First-principles data

Ge2S3Se in Pm, +1% biaxial strain parallel to (100)
functional: r²SCAN+rVV10
energy relative to the unstrained structure: 2.458 meV per atom
⟨σ∥⟩ (tension positive): 1.872 GPa

AgMg2GaO4 in I-42m, +2.25% shear, axes [001] and [100]
functional: DFT-LDA
energy relative to the unstrained structure: 1.022 meV per atom
τ: 1.159 GPa

K2Cd2OSe2 in C2/m, -3% biaxial strain parallel to (010)
functional: r²SCAN+rVV10
energy relative to the unstrained structure: 8.062 meV per atom
⟨σ∥⟩ (tension positive): -1.804 GPa

BaZnBO3F in P-6, +3% biaxial strain in the (11-20) plane, other dimensions held
functional: PET-MAD-S 1.6 (machine-learned potential)
energy relative to the unstrained structure: 13.74 meV per atom
⟨σ∥⟩ (tension positive): 4.998 GPa

Mg2SSe in P-4m2, under uniaxial strain of +2.4% in the [001] direction, other dimensions fixed
functional: PET-MAD-S 1.6 (machine-learned potential)
energy relative to the unstrained structure: 2.909 meV per atom
applied uniaxial stress (σ > 0 for tension): 1.569 GPa

chalcopyrite AgAlS2 in I-42d, +1.2% biaxial strain parallel to (001)
functional: PET-OMAD-S (machine-learned potential)
energy relative to the unstrained structure: 1.146 meV per atom
⟨σ∥⟩ (tension positive): 0.675 GPa

B3 BeS, -1% biaxial strain parallel to (111)
functional: GAM
energy relative to the unstrained structure: 2.284 meV per atom
⟨σ∥⟩ (tension positive): -2.231 GPa

MgZn2O3 in I-4m2, -1.5% biaxial strain parallel to (110)
functional: DFT (PBEsol)
energy relative to the unstrained structure: 1.832 meV per atom
⟨σ∥⟩ (tension positive): -1.600 GPa

MgIn2GeN4 in I-42m, -1.5% biaxial strain parallel to (100)
functional: MS1
energy relative to the unstrained structure: 4.375 meV per atom
⟨σ∥⟩ (tension positive): -3.086 GPa

Sb2Se2Te in R3m, uniaxial strain ∥ [0001]: -2%
functional: r²SCAN+D3(BJ)
energy relative to the unstrained structure: 1.186 meV per atom
applied uniaxial stress (σ > 0 for tension): -0.670 GPa

In3Al2Sb2As3 in R3m, uniaxial strain ∥ [1-100]: -2%
functional: DFT (PBEsol)
energy relative to the unstrained structure: 2.034 meV per atom
applied uniaxial stress (σ > 0 for tension): -1.284 GPa

Sc2AlN3 in C2/m, +1.5% shear, axes [010] and [100]
functional: r²SCAN+rVV10
energy relative to the unstrained structure: 1.055 meV per atom
τ: 2.177 GPa

Fe3Ge in Pm-3m, -1% uniaxial strain along [111]
functional: SevenNet-0 (machine-learned potential)
energy relative to the unstrained structure: 0.707 meV per atom
applied uniaxial stress (σ > 0 for tension): -1.881 GPa

Ga2Al3P4As in Imm2, -2.4% biaxial strain parallel to (010)
functional: SevenNet-0 (machine-learned potential)
energy relative to the unstrained structure: 10.31 meV per atom
⟨σ∥⟩ (tension positive): -3.245 GPa

hexagonal Mg3BN3, -0.75% biaxial strain parallel to (0001)
functional: rVV10
energy relative to the unstrained structure: 0.956 meV per atom
⟨σ∥⟩ (tension positive): -1.639 GPa

InGa2AlSb4 in Amm2, -1% biaxial strain in the (100) plane
functional: DFT (PBEsol)
energy relative to the unstrained structure: 1.873 meV per atom
⟨σ∥⟩ (tension positive): -1.011 GPa

Zn2Ge2P3Sb in C2, under uniaxial strain of -3.6% in the [010] direction, other dimensions fixed
functional: r2SCAN meta-GGA
energy relative to the unstrained structure: 10.70 meV per atom
applied uniaxial stress (σ > 0 for tension): -4.440 GPa

InGaSSe in R3m, -3% biaxial (0001) strain at constant perpendicular cell length
functional: vdW-DF-cx
energy relative to the unstrained structure: 15.41 meV per atom
⟨σ∥⟩ (tension positive): -3.466 GPa

Ta8Al in I4/mmm, +1% biaxial strain parallel to (001)
functional: PET-OMAD-S (machine-learned potential)
energy relative to the unstrained structure: 1.631 meV per atom
⟨σ∥⟩ (tension positive): 1.429 GPa

K2ZnGeCl6 in R3, -1.5% biaxial strain parallel to (10-10)
functional: DFT (PBEsol)
energy relative to the unstrained structure: 0.298 meV per atom
⟨σ∥⟩ (tension positive): -0.102 GPa

CsKRb2Li4Te4 in I4mm, +1.5% biaxial strain in the (001) plane
functional: DFT (PBEsol)
energy relative to the unstrained structure: 1.456 meV per atom
⟨σ∥⟩ (tension positive): 0.487 GPa

BeTe in F-43m, -2.25% uniaxial strain along [110], other dimensions held
functional: PBEsol+D3(BJ)+SOC
energy relative to the unstrained structure: 4.538 meV per atom
applied uniaxial stress (σ > 0 for tension): -3.061 GPa

rock-salt PbSe, uniaxial strain ∥ [111]: -2.4%
functional: DFT-LDA
energy relative to the unstrained structure: 2.475 meV per atom
applied uniaxial stress (σ > 0 for tension): -1.144 GPa

Nb2FePtSn2 in I-42d, -1.5% biaxial strain parallel to (100)
functional: r2SCAN meta-GGA
energy relative to the unstrained structure: 7.902 meV per atom
⟨σ∥⟩ (tension positive): -4.530 GPa